With transition-state theory on r²SCAN+rVV10, we obtain for a single adatom of Mo on Cu(100) with one quarter of its top-layer sites taken by Zn (remark: not checked against measurements; the added element's arrangement is assumed) a jump rate per path along the easiest diffusion direction at 25 °C of 24000 s⁻¹, a jump rate per path along the easiest diffusion direction at 100 °C of 980000 s⁻¹, a jump rate per path along the easiest diffusion direction at 250 °C of 6.8e+07 s⁻¹ and a jump rate per path along the easiest diffusion direction at 400 °C of 7.2e+08 s⁻¹.
Calculations on a single Hf adatom on the Mo(110) surface with transition-state theory on PBEsol with r²SCAN+rVV10's prefactor (remark: the same calculation in r2SCAN+rVV10 missed its lab check on barriers) yield a jump rate per path along the easiest diffusion direction at 25 °C of 1.2e+06 s⁻¹, a jump rate per path along the easiest diffusion direction at 100 °C of 1.9e+07 s⁻¹, a jump rate per path along the easiest diffusion direction at 250 °C of 4.5e+08 s⁻¹ and a jump rate per path along the easiest diffusion direction at 400 °C of 2.6e+09 s⁻¹.